First-principles data

Compound & Case & Method & Remark & log₁₀ of the barrier-crossing rate (s⁻¹ per free site) from the gas phase at 25 °C and 1 Torr & log₁₀ of the barrier-crossing rate (s⁻¹ per free site) from the gas phase at 250 °C and 1 Torr & log₁₀ of the barrier-crossing rate (s⁻¹ per free site) from the gas phase at 600 °C and 1 Torr & log₁₀ of the surface reaction rate constant k (s⁻¹) from the adsorbed state at 25 °C & log₁₀ of the surface reaction rate constant k (s⁻¹) from the adsorbed state at 250 °C & log₁₀ of the surface reaction rate constant k (s⁻¹) from the adsorbed state at 600 °C \\
\hline
α-cristobalite SiO$_2$(101) with 4.9 NH$_2$ per 100 Å² & etch step (*O)3SiF + H2O(g) → (*O)2SiF(OH) + *OH (H2O breaking the Si-O back bond), 1.63 nm² slab model & transition-state theory on HSE06-D3(BJ)//r2SCAN+rVV10 with a CCSD(T) cluster correction & r2SCAN+rVV10 missed its lab check on barriers; the surface is metastable, as it has a lower form & -17.5 & -9.4 & -5.0 & -14.3 & -3.2 & 2.7 \\